Simulation summary

a shorted capacitor of polar (Pca21) Hf0.5Zr0.5O2 (001) between Ti-ended TiN(111) electrodes, 8 cation planes thick, ordered alloy, rock-salt TiN strained to fit the film, single domain, polarization counted from cubic fluorite, with Al in place of all the outermost cations and 1/2 O removed for each outermost cation at its top interface, polarized toward the top interface | spin-polarized r2SCAN+rVV10 on geometries relaxed without spin (remark: the same calculation in HSE06 missed its lab check; an interface reacted) | Schottky barrier for electrons ΦBn (P away from the contact): 0.84 eV | electron barrier height for polarization directed toward the interface: 0.57 eV | hole SBH at the interface on the tail side of the polarization vector: 3.75 eV | hole barrier height for polarization directed toward the interface: 4.02 eV
a shorted capacitor of wurtzite Al0.67Sc0.33N (0001) between Ti-ended TiN(111) electrodes, 8 cation planes thick, ordered alloy with zigzag chains of the rarer cation, rock-salt TiN strained to fit the film, abrupt single-domain model, with Hf in place of all the outermost cations at its top interface, polarized toward the top interface | RPBE on r2SCAN+rVV10 geometries (remark: the same calculation in HSE06 missed its lab check; the electrode is strained by up to 5.6%) | Schottky barrier for electrons ΦBn (P away from the contact): 0.43 eV | electron barrier height for polarization directed toward the interface: 0.79 eV | hole SBH at the interface on the tail side of the polarization vector: 2.48 eV | hole barrier height for polarization directed toward the interface: 2.12 eV